DFT results

Q: What does rev-vdW-DF2//r2SCAN+rVV10 give for bis(cyclopentadienyl)nickel adsorbed on a full inhibitor layer of (dimethylamino)trimethylsilane (bound by SiMe3(NMe2) + H* → SiC3H9* + C2H7N; 2.8 per nm²), less one molecule per cell, on amorphous SiO2 with 4.1 OH/nm² (supercell area of 1.45 nm²) (remark: not checked against measurements; one patch of a glass that a learned potential made; the slab has a lower form)?
A: The molecular adsorption energy (negative if bound) is -0.63 eV.